- FePdNi [Imm2], (010) surface, 8.8 Å film: LDA (remark: doubtful: it includes the strain energy of another functional's geometry) surface energy γ 2.71 J/m²
- C4 Mo3 W1 (100) surface [No. 44], d_slab = 5.8 Å: MACE-MPA-0 (machine-learned potential) surface energy γ 3.28 J/m²
- Be2 Ca1 Ge2 (100) surface [No. 129], d_slab = 10.1 Å: GGA-PBE surface energy γ 0.91 J/m²
- O4 Sc1 Ta1 (001) surface [No. 12], d_slab = 13.0 Å: GGA-PBE (remark: doubtful: it includes the strain energy of another functional's geometry) surface energy γ 0.49 J/m²
- NiAs-type PtSn [P63/mmc], (11-20) surface, 8.2 Å film: GGA-PBEsol surface energy γ 1.25 J/m²
- In1 K1 S2 (11-20) surface [No. 166], d_slab = 5.9 Å: PET-OMat-S (machine-learned potential) surface energy γ 0.31 J/m²
- sanmartinite (ZnWO4), (001) surface plane, d_slab = 5.0 Å: PET-OMat-S (machine-learned potential) surface energy γ 0.73 J/m²
- N1 W1 (10-10) surface [No. 186], d_slab = 7.6 Å: GGA-PBE surface energy γ 1.31 J/m²
- wurtzite MgSe (11-20) surface [No. 186], d_slab = 6.3 Å: PET-OMat-S+D3(BJ) (machine-learned potential) surface energy γ 0.62 J/m²
- MgAg2 [Immm], (001) surface, 8.8 Å film: PET-OMAD-S (machine-learned potential) surface energy γ 1.26 J/m²
- As1 Mn1 (001) surface [No. 62], d_slab = 11.9 Å: AM05 (remark: doubtful: it includes the strain energy of another functional's geometry) surface energy γ 1.63 J/m²
- hexagonal MoP (11-20) surface, d_slab = 11.2 Å: WC (remark: doubtful: it includes the strain energy of another functional's geometry) surface energy γ 2.68 J/m²